Simulation summary

Calculations on the Va_Sn (q = 0) defect (site 1 of 4) in monoclinic CaPbSn2 (P2/m) (24-atom cell) with PBEsol (remark: doubtful) yield an electronic density of states near the Fermi level (within about 0.4 eV) of 0.491 states/eV per atom.